{"compound": "BeZn3Te4", "space_group": "I-42m", "system": "-2% biaxial strain in the (001) plane", "method": "r2SCAN", "computed electronic band gap [eV]": 2.18}
{"compound": "trigonal Al2Mo5TiC4", "space_group": "P3m1", "method": "HSE06", "computed electronic band gap [eV]": 0.00}
{"compound": "hexagonal TaSiC2", "space_group": "P63mc", "method": "SCAN", "computed electronic band gap [eV]": 0.00}
{"compound": "orthorhombic Zn2Mg2Na4SbAs3", "space_group": "Fmm2", "method": "PBEsol", "computed electronic band gap [eV]": 0.29}